First-principles data

triclinic BaAlSi5O2N7 in P1 | r²SCAN | Kurtz–Perry effective second-harmonic generation coefficient dKP 1.90 pm/V | largest nonlinear optical coefficient d with fundamental and second harmonic polarised in the same direction 3.11 pm/V | Miller's rule coefficient Δ 0.090 pm/V
BeGeSb2 in I-42d | r2SCAN+rVV10 | average on-site harmonic force constant for beryllium 116 N/m | average on-site harmonic force constant for germanium 164 N/m | average on-site harmonic force constant for antimony 156 N/m
monoclinic Ti3O3N2 in Cm | r²SCAN | average on-site harmonic force constant for titanium 304 N/m | average on-site harmonic force constant for oxygen 212 N/m | average on-site harmonic force constant for nitrogen 269 N/m
CdZnSi2P4 in I-4, at 300 K | r²SCAN | cubic anharmonic force as a percentage of the harmonic force at classical thermal displacements 16 | percentage of the inverse lifetime of heat-carrying phonons due to four-phonon collisions 7 | wave-like tunneling share of κL in percent 1
trigonal Ge2As2Te5 in P-3m1, p-type conduction | r2SCAN+SOC (remark: The undoped crystal's own electrons and holes change the coefficient by 10 μV/K or more up to 10¹⁸ per cm³ at 300 K, up to 10¹⁹ at 600 K and up to 10²⁰ at 900 K, and the second set's often at heavier doping and lower temperature too. Those values hang on the gap, and on giving electrons and holes the same relaxation time. r2SCAN usually makes a gap too narrow. HSE06 gives these bands a gap of 0.37 eV) | thermopower at 600 K for a doping level of 1e+18 cm⁻³ 47 uV/K | thermopower at 600 K for a doping level of 1e+19 cm⁻³ 176 uV/K | thermopower at 600 K for a doping level of 1e+20 cm⁻³ 228 uV/K | thermopower at 600 K for a doping level of 1e+21 cm⁻³ 73 uV/K
tetragonal InSnMoO6 in P4_2nm | r2SCAN+U and HSE06 | optical dielectric constant 5.00 | ionic dielectric constant 23.0 | refr. index 2.24 | optical birefringence 0.139 | below-bandgap Fresnel reflectance 0.146 | electronic part of the polarisability (αel) 14.8 Å³ per formula unit
triclinic K2Co(H2P2O7)2·2H2O in P-1 | r2SCAN+U | heat capacity per unit mass at constant volume and 298 K 0.809 J/(g K)
tetragonal Hf4AlAs in I422 | r²SCAN | a-axis plasma energy 2.5 eV | ħω_p,c 3.5 eV